DFT results

Crystal	Symmetry	Method	Magnetisation μ0M [T]	P(EF) [%]
Cu3La3Si	C2/m	r²SCAN	0.030	-11
Pd2Pt	P-3m1	r²SCAN	0.31	-47